First-principles data

When Hf₂AlLiO₆ in Pmm2, orthorhombic is calculated with GW (G0W0@PBE), the calculated min. direct gap is 4.129 eV.